Simulation summary

Calculations on the reaction N-H* + ZrCp(NMe2)3 → N-Zr(NMe2)3* + CpH (ZrCp(NMe2)3 = (cyclopentadienyl)tris(dimethylamido)zirconium) on amorphous Si3N4 with 4.3 NH2 and 4.3 NH per nm² (1.16 nm² cell) with rev-vdW-DF2//r2SCAN+rVV10 (remark: r2SCAN+rVV10 missed its lab check on barriers; its edge-sharing tetrahedra may be unusually reactive; one patch of a glass that a learned potential made; the slab has a lower form) yield a reaction barrier from the adsorbed state of 1.45 eV and an apparent barrier (transition state vs. separated reactants) of 0.47 eV. Calculations on the etch step (*O)2SiF(OH) + HCl(g) → (*O)SiClF(OH) + *OH (HCl breaking the Si-O back bond) on OH-covered amorphous SiO2 (4.1 nm⁻²) (at a site where one Si atom starts bonded to F at 1.59, O at 1.59, O at 1.61, O at 1.63 Å, 1.45 nm² cell) with rev-vdW-DF2//r2SCAN+rVV10 (remark: r2SCAN+rVV10 missed its lab check on barriers; one patch of a glass that a learned potential made; one site of one small amorphous model; the reference surface relaxed to a lower form; the surface is metastable, as it has a lower form) yield an energy barrier from the adsorbed state of 1.37 eV, an energy of the transition state relative to the isolated reactants of 0.90 eV and an energy barrier for the back reaction of 0.51 eV. With HSE06-D3(BJ)//r2SCAN+rVV10 with a ωB97M-V cluster correction, we obtain for the reaction Cl* + H* → HCl(g) (recombinative desorption) at the two atoms of one dimer (Si-Cl and Si-H) on otherwise H-covered Si(001)-2×1, calculated in a cell of four dimers (1.18 nm² cell) (remark: r2SCAN+rVV10 missed its lab check on barriers; no saddle was found) a forward reaction barrier, Ea,fwd of 3.12 eV.